Crystal & Symmetry & Case & Functional & Result \\
\hline
Co2Cu4Al & C2/m & -3% biaxial strain in the (001) plane & GAM & calculated band gap E$_g$ 0.0 eV \\
C$_8$H$_6$Te$_2$ & P2$_1$/c, No. 14 & - & rVV10 & lowest zone-centre optic mode frequency (negative when imaginary) 29.68 cm⁻¹ \\